InGaZnO4 in a low-density amorphous state at 5.24 g/cm³, In atom (neighbours O at 2.03, 2.06, 2.07 and 2.08 Å; nearest metal In at 3.36 Å; 5.95 Å from the defect) at an O vacancy holding one H (charge 0; as H on metal; the missing O was bonded to 2 Ga and 1 Zn; nearest metals Ga at 1.8 Å, Ga at 1.8 Å, In at 3.0 Å, Zn at 3.1 Å and Zn at 4.0 Å) by LAK on r2SCAN geometries (remark: a learned potential made the glass; this form is never the stable one in HSE06) -> atomic s spin population ρ_s in the PAW sphere 0.002 electrons, p-projected spin density integrated over the atomic PAW sphere 0.001 electrons, spin-up minus spin-down d occupation in the atom's PAW sphere 0.000 electrons